Computed values

[DFT (r2SCAN)] In₂Pd₈Se [#123]: mean phonon frequency (Pd) = 128 cm-1, mean phonon frequency (In) = 125 cm-1, mean phonon frequency (Se) = 160 cm-1
[DFT (r2SCAN)] BaMgSn [Pnma]: mean phonon frequency (Ba) = 76 cm-1, mean phonon frequency (Mg) = 184 cm-1, mean phonon frequency (Sn) = 93 cm-1
[r2SCAN+U] DyVO3 [Pnma]: mean phonon frequency (Dy) = 133 cm-1, mean phonon frequency (V) = 313 cm-1, mean phonon frequency (O) = 439 cm-1
[r2SCAN+U] Y2CoMnO6 [P21/c]: mean phonon frequency (Y) = 181 cm-1, mean phonon frequency (Co) = 228 cm-1, mean phonon frequency (Mn) = 348 cm-1, mean phonon frequency (O) = 426 cm-1
[r2SCAN+U] NiScF5 [C2/c]: mean phonon frequency (Ni) = 244 cm-1, mean phonon frequency (Sc) = 295 cm-1, mean phonon frequency (F) = 294 cm-1
[r2SCAN+U] GeVO4 [I41md]: mean phonon frequency (Ge) = 270 cm-1, mean phonon frequency (V) = 312 cm-1, mean phonon frequency (O) = 497 cm-1
[r2SCAN+rVV10] C₁₆H₁₂N₂O₂ [#2]: mean phonon frequency (C) = 864 cm-1, mean phonon frequency (H) = 1660 cm-1, mean phonon frequency (O) = 478 cm-1, mean phonon frequency (N) = 805 cm-1
[r2SCAN+rVV10] Sc3AsTe3 [P21/m]: mean phonon frequency (Sc) = 187 cm-1, mean phonon frequency (As) = 159 cm-1, mean phonon frequency (Te) = 104 cm-1
[r2SCAN+rVV10] Cd₂TeS [#122]: mean phonon frequency (Cd) = 97 cm-1, mean phonon frequency (Te) = 110 cm-1, mean phonon frequency (S) = 243 cm-1
[DFT (r2SCAN)] Pr2Ti2O5S2 [I4/mmm]: mean phonon frequency (Pr) = 141 cm-1, mean phonon frequency (Ti) = 295 cm-1, mean phonon frequency (O) = 390 cm-1, mean phonon frequency (S) = 251 cm-1
[DFT (r2SCAN)] V₅KS₈ [#8]: mean phonon frequency (K) = 101 cm-1, mean phonon frequency (V) = 214 cm-1, mean phonon frequency (S) = 263 cm-1
[DFT (r2SCAN)] Al2GeO4F2 [Pnma]: mean phonon frequency (Al) = 441 cm-1, mean phonon frequency (Ge) = 318 cm-1, mean phonon frequency (O) = 541 cm-1, mean phonon frequency (F) = 357 cm-1
[DFT (r2SCAN)] ZnMgO₂ [#156]: mean phonon frequency (Mg) = 360 cm-1, mean phonon frequency (Zn) = 185 cm-1, mean phonon frequency (O) = 451 cm-1
[DFT (r2SCAN)] Na₃B₃O₇H₂ [#62]: mean phonon frequency (Na) = 200 cm-1, mean phonon frequency (H) = 1746 cm-1, mean phonon frequency (B) = 893 cm-1, mean phonon frequency (O) = 515 cm-1
[DFT (r2SCAN)] La2CuN2F2 [I4/mmm]: mean phonon frequency (La) = 127 cm-1, mean phonon frequency (Cu) = 199 cm-1, mean phonon frequency (N) = 374 cm-1, mean phonon frequency (F) = 235 cm-1
[DFT (r2SCAN)] GaInMg₃O₆ [#160]: mean phonon frequency (Mg) = 353 cm-1, mean phonon frequency (In) = 172 cm-1, mean phonon frequency (Ga) = 254 cm-1, mean phonon frequency (O) = 452 cm-1
[DFT (r2SCAN)] calcite-type AlBO₃ [#167]: mean phonon frequency (Al) = 406 cm-1, mean phonon frequency (B) = 921 cm-1, mean phonon frequency (O) = 584 cm-1
[r2SCAN+rVV10] In₂CuAgSe₄ [#121]: mean phonon frequency (Ag) = 77 cm-1, mean phonon frequency (Cu) = 120 cm-1, mean phonon frequency (In) = 120 cm-1, mean phonon frequency (Se) = 152 cm-1
[r2SCAN+rVV10] BiBa₄SbO [#107]: mean phonon frequency (Ba) = 78 cm-1, mean phonon frequency (Bi) = 60 cm-1, mean phonon frequency (Sb) = 88 cm-1, mean phonon frequency (O) = 255 cm-1
[DFT (r2SCAN)] Zr3V3C [Fd-3m]: mean phonon frequency (Zr) = 159 cm-1, mean phonon frequency (V) = 170 cm-1, mean phonon frequency (C) = 488 cm-1
[DFT (r2SCAN)] LaAl(BO3)2 [R-3]: mean phonon frequency (La) = 111 cm-1, mean phonon frequency (Al) = 409 cm-1, mean phonon frequency (B) = 915 cm-1, mean phonon frequency (O) = 513 cm-1
[r2SCAN+rVV10] BiSbTe₃ [#10]: mean phonon frequency (Bi) = 68 cm-1, mean phonon frequency (Sb) = 87 cm-1, mean phonon frequency (Te) = 89 cm-1
[r2SCAN+rVV10] C₈H₈Cl₂CoN₂S₂ [#15]: mean phonon frequency (N) = 662 cm-1, mean phonon frequency (H) = 1688 cm-1, mean phonon frequency (Co) = 188 cm-1, mean phonon frequency (C) = 863 cm-1, mean phonon frequency (S) = 280 cm-1, mean phonon frequency (Cl) = 146 cm-1
[DFT (r2SCAN)] Li₄Be₃P₃O₁₂Cl [#218]: mean phonon frequency (Li) = 374 cm-1, mean phonon frequency (Be) = 685 cm-1, mean phonon frequency (P) = 661 cm-1, mean phonon frequency (O) = 553 cm-1, mean phonon frequency (Cl) = 135 cm-1
[DFT (r2SCAN)] CuSm₂RbS₄ [#63]: mean phonon frequency (Rb) = 84 cm-1, mean phonon frequency (Sm) = 109 cm-1, mean phonon frequency (Cu) = 112 cm-1, mean phonon frequency (S) = 228 cm-1
[DFT (r2SCAN)] bandylite (CuBO₄H₄Cl): mean phonon frequency (Cu) = 198 cm-1, mean phonon frequency (H) = 1685 cm-1, mean phonon frequency (B) = 854 cm-1, mean phonon frequency (O) = 529 cm-1, mean phonon frequency (Cl) = 133 cm-1
[DFT (r2SCAN)] SmPO4 [P6422]: mean phonon frequency (Sm) = 137 cm-1, mean phonon frequency (P) = 654 cm-1, mean phonon frequency (O) = 505 cm-1
[DFT (r2SCAN)] YSe₂O₆ [#14]: mean phonon frequency (Y) = 171 cm-1, mean phonon frequency (Se) = 256 cm-1, mean phonon frequency (O) = 416 cm-1
[r2SCAN+rVV10] CdHgS₂ [#115]: mean phonon frequency (Hg) = 56 cm-1, mean phonon frequency (Cd) = 98 cm-1, mean phonon frequency (S) = 246 cm-1
[r2SCAN+U] NiBaTeO₆ [#149]: mean phonon frequency (Ba) = 96 cm-1, mean phonon frequency (Ni) = 360 cm-1, mean phonon frequency (Te) = 250 cm-1, mean phonon frequency (O) = 466 cm-1
[DFT (r2SCAN)] Mo₂Ag₆O₇ClF₃ [#156]: mean phonon frequency (Ag) = 76 cm-1, mean phonon frequency (Mo) = 274 cm-1, mean phonon frequency (O) = 409 cm-1, mean phonon frequency (Cl) = 163 cm-1, mean phonon frequency (F) = 253 cm-1
[DFT (r2SCAN)] BaSb₂O₆ [#162]: mean phonon frequency (Ba) = 92 cm-1, mean phonon frequency (Sb) = 239 cm-1, mean phonon frequency (O) = 457 cm-1